Simulation summary

| formula | system | functional | remark | result |
|---|---|---|---|---|
| isolated neutral Kr–Tl atom pair | pair potential normalized to the Coulomb repulsion of the bare nuclei, lowest electronic state obtained | scalar-relativistic r2SCAN | not checked against measurements; lacks spin-orbit coupling, which matters here | screening function (3 Å apart) 8.42e-06; screening function (3.25 Å apart) 3.57e-07; screening function (3.5 Å apart) -2.54e-06 |
| gaseous SnFCl⁻ | doublet, anion of: chlorofluorotin | ωB97X-D3(BJ) | - | harmonic wavenumber (mode 1 of 3 in ascending order) 133 cm-1; harmonic wavenumber (mode 2 of 3 in ascending order) 271 cm-1; harmonic wavenumber (mode 3 of 3 in ascending order) 484 cm-1 |